Calculated properties

Crystal & Space group & Case & Functional & Remark & Result \\
\hline
zircon-type LaVO$_4$ & - & temperature: 600 & Boltzmann equation in PET-MAD (on a structure that the potential relaxed and DFT didn't) & - & phonon mean free path at 50% cumulative lattice thermal conductivity at 600 K (BTE, machine-learning potential) 11.2 nm \\
tetragonal Hg$_2$CdSe$_2$I$_2$ & P-4m2 & - & r²SCAN+rVV10 & - & enthalpy of formation -0.4 eV per atom \\
CePt5Si & P4/mmm & - & r²SCAN with the coupling to phonons & - & r2SCAN Sommerfeld coefficient 9.11 mJ/(mol K²) \\
MgAsS3 & C2/m & - & r2SCAN & - & theoretical density 2.85 g cm⁻³; decomposition energy ΔE$_d$ (compound minus competing phases) 63 meV per atom; E$_{coh}$ per atom 3.38 eV per atom \\
monoclinic Zn$_2$B$_2$O$_5$ & Cm & - & r²SCAN+rVV10 & - & net magnetization 0.0 μB/atom \\
rhombohedral Li$_2$LaAl$_4$ & R-3m & - & r2SCAN & - & theoretical density 3.06 g cm⁻³; E$_{coh}$ per atom 3.38 eV per atom; DOS at E$_F$ 0.249 per eV per atom \\
rhombohedral Bi$_2$(CN$_2$)$_3$ & R-3c & - & r2SCAN & without LO-TO splitting & highest Γ-point phonon frequency 2200 1/cm \\
rhombohedral Ca$_3$PbS$_4$ & R-3m & - & HSE06 & - & net magnetization 0.0 μB/atom \\
rhombohedral Li$_4$PdHg$_2$Cd & R-3m & - & r2SCAN & - & incompressibility 47 GPa \\
monoclinic MgTaO$_2$N & Cc & - & r²SCAN+rVV10 & - & theoretical density 7.54 g cm⁻³; decomposition energy ΔE$_d$ (compound minus competing phases) 89 meV per atom; E$_{coh}$ per atom 6.60 eV per atom \\
orthorhombic Cs$_2$TeSe$_2$ & Imm2 & - & r²SCAN+rVV10 & - & volume 37 A^3/atom \\
Sr2CdZn3 & P-6m2 & - & PBEsol & - & volume 25 A^3/atom \\
tetragonal Ti$_2$Ga$_3$ & P4/m & - & r2SCAN & - & net magnetization 0.0 μB/atom \\
Zr2HIBr5 & Pm & - & r2SCAN & - & current spin polarisation (positive for majority spin) 0.0 %; ω$_p$,min over all directions 0.17 eV; maximum plasma frequency (r2SCAN) 3.04 eV; ρλ 81.6 10⁻¹⁶ Ω m²; product of bulk resistivity and mean free path along the most favourable axis 27.4 10⁻¹⁶ Ω m²; √⟨v_F²⟩ 5.15 10⁵ m/s \\
Th$_4$BaP$_5$ & R$\bar{3}$m, no. 166 & - & r2SCAN & - & spectral width of the transparent region above the lowest plasmon frequency 0.09 eV; width of the energy window where the principal components of Re ε differ in sign 0.01 eV; chroma √(a*² + b*²) 3; CIELAB lightness 59; a* 1; b* color value (+ yellow, − blue) -3 \\
tetragonal Ba$_2$PoO$_4$ & I4/mmm & - & r²SCAN+rVV10 & - & enthalpy of formation -2.3 eV per atom \\